Computed values

cleavage of SiIN(C(CH₃)(NCH(CH₃)₂))(CH(CH₃)₂)* into N,N'-diisopropylacetamidinate (iPr-amd*) and SiI* on Ni/Si-terminated NiSi(010) in the b < a < c setting, iPr-amd: N,N'-diisopropylacetamidinate by harmonic transition-state theory on optB88-vdW//rev-vdW-DF2 (remark: the same calculation in rev-vdW-DF2 missed its lab check on barriers; the surface itself rearranges; only an estimate, as no saddle converged) → log₁₀ of the forward rate constant kf (s⁻¹) at 200 °C 10.6, log₁₀ of the forward rate constant kf (s⁻¹) at 300 °C 11.1, log₁₀ of the forward rate constant kf (s⁻¹) at 400 °C 11.4, log10 of the site-normalized backward rate constant in s⁻¹ at unit coverages, 300 °C 4.5
reaction ScCl3* + Si* → ScCl2* + SiCl* on Sc/Si-terminated ScSi(010) (axes c < a < b) by harmonic transition-state theory on r2SCAN+rVV10//rev-vdW-DF2 (remark: the same calculation in rev-vdW-DF2 missed its lab check on barriers; close to its periodic image, so may depend on the cell's size) → common logarithm of the rate constant of the forward reaction in s⁻¹ per site, at 200 °C and unit coverages -17.2, common logarithm of the rate constant of the forward reaction in s⁻¹ per site, at 300 °C and unit coverages -12.0, common logarithm of the rate constant of the forward reaction in s⁻¹ per site, at 400 °C and unit coverages -8.2